Calculated properties

At the DFT-r2SCAN level, Bi2 O7 Ti2 [P32, trigonal] (gap: own, wavelength: 589, thickness: 500) shows a calculated energy of the absorption threshold above the fundamental gap of 0.00 eV, a refractive index at 589 nm of 2.56 and a birefringence at a wavelength of 589 nm of 0.002.

At the an independent-particle absorption spectrum (r2SCAN+U, shifted to HSE06's gap) level, Nb6 O14 Ti1 V4 [C2/c, monoclinic] (gap: HSE06, wavelength: 589, thickness: 500) shows a calculated energy of the absorption threshold above the fundamental gap of 0.01 eV, a refractive index at 589 nm of 3.81 and a birefringence at a wavelength of 589 nm of 1.953.